Formula; Space group; System; Functional; Remark; Defect formation energy [eV]
FeMo4Ta5; #123; neutral molybdenum vacancy (14-fold site), 40-atom supercell, referenced to the pure elements; DFT (PBEsol); -; 3.28
ordered Mg0.25Cd0.5Hg0.25S; #6; neutral mercury vacancy, 32-atom supercell, referenced to the pure elements; r2SCAN meta-GGA; -; 3.46
NiLaGe; #194; neutral lanthanum vacancy, 24-atom supercell, referenced to the pure elements; HSE06 hybrid DFT; doubtful: it includes the strain energy of another functional's geometry; 4.99
Al2InNiRh2Hf3; #8; neutral hafnium vacancy (site 2 of 2), 27-atom supercell, referenced to the pure elements; PET-OMat-S (machine-learned potential); -; 2.82